| crystal | space group | case | functional | remark | result |
|---|---|---|---|---|---|
| strontium silver cobalt arsenide (SrAgCoAs<sub>2</sub>) | #129 | - | PBE | - | average DOS within approximately ±0.2 eV of the Fermi level 0.492 states/eV per atom; Hill-averaged shear modulus G<sub>H</sub> 40.08 GPa; Young's modulus (Voigt–Reuss–Hill average) 102.9 GPa; C11 132.6 GPa; C12 49.08 GPa; C13 54.91 GPa |
| body-centered cubic columbium(001) | - | film thickness 9.9 Å | PBEsol | - | average DOS within approximately ±0.2 eV of the Fermi level 1.034 states/eV per atom |
| elemental ruthenium | - | (0001) surface slab, ≈9 Å thick, Ru → Mo substitution at the outermost Ru sites | r²SCAN | - | average DOS within approximately ±0.2 eV of the Fermi level 0.856 states/eV per atom |
| indium lead telluride (InPb<sub>4</sub>Te<sub>5</sub>) | #139 | (100) facet, film thickness 6.8 Å | PBEsol | doubtful | average DOS within approximately ±0.2 eV of the Fermi level 0.290 states/eV per atom |